First-principles data

formula & space group & case & method & remark & result \\
\hline
Ba$_{2}$GaGeN & P2$_{1}$/m & neutral missing Ga atom (v$_{Ga}$), Ga-rich & r²SCAN+rVV10 & ends as Ge on Ga's site beside a vacancy of Ge & formation energy E$_{f}$ 2.1 eV \\
TiNi$_{4}$Ir & C2/m & - & r2SCAN & - & electric field gradient (EFG) V$_{zz}$ at iridium nuclei 10.4 ×10²¹ V/m²; asymmetry parameter η of the Ir EFG tensor 0.41 \\
ordered HgTe$_{0.8}$Se$_{0.2}$ & R3m & - & r²SCAN with spin–orbit coupling & The undoped crystal's own electrons and holes change the coefficient by 10 μV/K or more up to 10¹⁹ per cm³ at 300 K, up to 10²⁰ at 600 K and up to 10²⁰ at 900 K, and the second set's often at heavier doping and lower temperature too. Those values, of which some even have their sign reversed, hang on the overlap, and on giving electrons and holes the same relaxation time. r2SCAN can close a real gap. HSE06 gives these bands no gap & intrinsic σ/τ along c at 300 K 0.36 ×10¹⁸ per Ω m s; intrinsic σ/τ along c at 600 K 1.1 ×10¹⁸ per Ω m s; intrinsic σ/τ along c at 900 K 1.9 ×10¹⁸ per Ω m s \\
PbBi$_{2}$Te$_{4}$/BiTeBr vdW heterojunction & - & - & r²SCAN+rVV10 with HSE06 band edges & unreliable, as it has next to no gap & conduction band step from BiTeBr to PbBi$_{2}$Te$_{4}$ 0.554 eV \\
Y$_{3}$Cu$_{2}$Au & P4/mmm & Au-197 Moessbauer spectrometry & r2SCAN & - & Mössbauer quadrupole splitting of gold -0.75 mm/s; electric field gradient (EFG) V$_{zz}$ at gold nuclei -7.08 ×10²¹ V/m²; asymmetry parameter η of the Au EFG tensor 0.00 \\
SnO$_{2}$Se$_{2}$Cl$_{8}$ & C2/c & - & r²SCAN+rVV10 & - & root-mean-square displacement of Sn along one axis at 298 K 0.149 Å; root-mean-square displacement of O along one axis at 298 K 0.179 Å; root-mean-square displacement of Se along one axis at 298 K 0.158 Å; root-mean-square displacement of Cl along one axis at 298 K 0.198 Å \\
CaHfNbIr2 & I-4m2 & - & r2SCAN & - & electric field gradient (EFG) V$_{zz}$ at iridium nuclei -23.7 ×10²¹ V/m²; asymmetry parameter η of the Ir EFG tensor 0.22; magnitude of the Ir quadrupole coupling constant 468 MHz; max. NQR freq. (Ir) 236 MHz \\
Pb2VO2(SeO3)2Cl & P21 & on the r2SCAN structure & evGW0 & - & theoretical direct gap E$_{g}$^dir 3.54 eV \\
geikielite (MgTiO$_{3}$) & R$\bar{3}$ & substitutional Nb impurity at the Ti site (Nb$_{Ti}$) & r²SCAN with HSE06 band edges & - & charge-state transition level (1+/0) under the CBM 0.79 eV; charge-state transition level (0/1−) under the CBM 0.35 eV \\
orthorhombic Y$_{3}$TaO$_{7}$(010)/tetragonal CaO$_{2}$(001) & - & - & r²SCAN+rVV10 with HSE06 band edges & this method missed its lab check & conduction band step from CaO$_{2}$ to Y$_{3}$TaO$_{7}$ 0.27 eV \\
Zr$_{4}$Fe$_{2}$Ga$_{5}$ & P2/m & - & r²SCAN with spin–orbit coupling & - & m$_{orb}$(Fe) for M ∥ b 0.049 Bohr magnetons; orbital moment per Fe atom for M ∥ [1 0 0.21] 0.046 Bohr magnetons \\
Ti$_{5}$VGa$_{3}$ & P6$_{3}$/mcm & - & r²SCAN with spin–orbit coupling & - & MAE density -0.0002 MJ/m³; MCA energy -0.0001 meV per magnetic atom \\
Rb$_{8}$Br$_{4}$Cl$_{3}$ & C2/m & - & r²SCAN+rVV10 & - & electron effective mass m$_{n}$* (density of states) 0.81 m_0; electron effective density of states (Nc) at 300 K 1.8e+19 per cm³; CB1–CB2 separation within the CBM spin channel 0.99 eV; m$_{h}$ 3.7 m_0; valence band DOS mass 4.4 m_0; effective valence band density of states (300 K) 2.3e+20 per cm³ \\
Mn2FeIr & I-4m2 & - & r2SCAN & - & electric field gradient (EFG) V$_{zz}$ at iridium nuclei 5.53 ×10²¹ V/m²; asymmetry parameter η of the Ir EFG tensor 0.00; magnitude of the Ir quadrupole coupling constant 109 MHz; max. NQR freq. (Ir) 54.5 MHz \\
α-AgSbS$_{2}$ & C2/c & hole carriers & HSE06 with spin–orbit coupling & - & peak relaxation-time-normalized power factor at 300 K 23 ×10¹⁰ W/(m K² s); peak relaxation-time-normalized power factor at 600 K 39 ×10¹⁰ W/(m K² s); peak relaxation-time-normalized power factor at 900 K 46 ×10¹⁰ W/(m K² s) \\
Co$_{0.61}$Ga$_{0.15}$Zr$_{0.13}$Hf$_{0.11}$ glass & - & - & r2SCAN & a learned potential made the glass; the density missed its lab check & mean coordination by solid-angle shells 12.210; mean bond length by solid-angle shells 2.693 Å \\
CoFeCr$_{4}$S$_{8}$ & F$\bar{4}$3m & - & r2SCAN & - & magnetization 0.24 T \\
Ta$_{2}$WB$_{2}$ & P4/mbm & - & r2SCAN & - & smallest principal value of unscreened ħω_p 3.07 eV \\
RbHgFe2Cl8 & C2/m & - & r²SCAN+U+rVV10 & - & magnitude of the Hg quadrupole coupling constant 78.3 MHz; max. NQR freq. (Hg) 41.6 MHz \\
Nb$_{2}$Br$_{8}$Cl & P$\bar{1}$ & - & HSE06 & - & theoretical direct gap E$_{g}$^dir 0.71 eV \\
Ba3Lu4O9 & R3 & Cl on O's site, site 9b at 0.11 0.76 0.47, in the growth that favours it most & r²SCAN with HSE06 band edges & further charges may be stable & defect formation energy E^f for a mid-gap Fermi level 0.79 eV \\
clinopyroxene CaZnGe$_{2}$O$_{6}$ & C2/c & hole carriers & HSE06 with spin–orbit coupling & - & Seebeck coefficient at 300 K and a carrier concentration of 1e+18 cm⁻³ 695 uV/K; Seebeck coefficient at 300 K and a carrier concentration of 1e+19 cm⁻³ 496 uV/K; Seebeck coefficient at 300 K and a carrier concentration of 1e+20 cm⁻³ 300 uV/K; Seebeck coefficient at 300 K and a carrier concentration of 1e+21 cm⁻³ 119 uV/K \\
TbSF & P4/nmm & - & r2SCAN & - & hole polaron effective mass 0.99 m_0 \\
Ba$_{5}$Sr & P4/mmm & - & r2SCAN & - & magnetic moment per atom 0.0 μB/atom \\
Na3Cd3OsO8 & R-3m & - & r2SCAN & - & electric field gradient (EFG) V$_{zz}$ at osmium nuclei 14.8 ×10²¹ V/m²; asymmetry parameter η of the Os EFG tensor 0.00; magnitude of the Os quadrupole coupling constant 308 MHz; max. NQR freq. (Os) 154 MHz \\
SrHg$_{2}$O$_{2}$Cl$_{2}$ & P2$_{1}$/c & Cl-on-O antisite defect (Cl$_{O}$), site 4e at 0.33 0.08 1.0, in equilibrium with the phases into which the crystal would decompose & r²SCAN with HSE06 band edges & - & formation energy E$_{f}$ of the defect with charge +1 for a Fermi level at the top of the valence band -0.98 eV \\
rhombohedral Sb$_{2}$TeSe$_{2}$(0001)/tetragonal CsAuCl$_{3}$(112) & - & - & r²SCAN+rVV10 with HSE06 band edges & this method missed its lab check & conduction band step from CsAuCl$_{3}$ to Sb$_{2}$TeSe$_{2}$ 0.11 eV \\
Ni$_{3}$Ir & Pm$\bar{3}$m & - & r2SCAN & - & D$_{sw}$ 710 meV Å²; exchange stiffness parameter 21 pJ/m \\
CaIrBi$_{2}$ & P4/nmm & Ir-193 Moessbauer spectrometry & r²SCAN+rVV10 & - & Mössbauer quadrupole splitting of iridium -0.98 mm/s; electric field gradient (EFG) V$_{zz}$ at iridium nuclei -6.34 ×10²¹ V/m²; asymmetry parameter η of the Ir EFG tensor 0.00 \\
K$_{8}$Br$_{4}$Cl$_{3}$ & C2/m & - & r²SCAN+rVV10 & - & hole effective mass perpendicular to the ab plane 3.0 m_0; m$_{h}$* along b 3.0 m_0; m$_{h}$* along a 10 m_0 \\
Fe3Ni13 & P-6m2 & - & r²SCAN with spin–orbit coupling & - & MAE density 0.17 MJ/m³; MCA energy 0.012 meV per magnetic atom; anisotropy field 0.35 T; magnetic hardness parameter 0.37; theoretical (BH)_max 251 kJ/m³ \\
NaFeTiTe$_{3}$ & P$\bar{1}$ & - & r2SCAN & - & AFM–PM transition temperature T$_{N}$ 147 K; Θ$_{CW}$ 288 K \\